We ran optB88-vdW on cadmium antimonide (CdSb) (space group P4/mmm) (remark: doubtful) and found that its mean Fermi speed is 10.07 10⁵ m/s. When Au (space group Im-3m) is calculated with LDA, the mean Fermi speed is 14.21 10⁵ m/s, the elastic stiffness c11 is 183.1 GPa, the elastic stiffness c12 is 193.8 GPa and the elastic stiffness c44 is 76.16 GPa.